Al1 Co2 Rh3 S8 (R-3m, no. 166), transition: Néel by HSE06 fit to orders, Monte Carlo => Néel temperature by the fit to orders in HSE06 55 K